DFT results

Q: What does LDA give for orthorhombic SeTeZr$_2$ (space group Imma, #74) (remark: doubtful: it includes the strain energy of another functional's geometry)?
A: The excess enthalpy over a mechanical mixture of P4/nmm ZrSe and P4/nmm ZrTe is 35.35 meV/atom.